DFT results

[PBE0] Li2HgSiS2Se2 [Ama2] (remark: doubtful: it includes the strain energy of another functional's geometry): relative energy vs. Fmm2 ordering = 8.499 meV/atom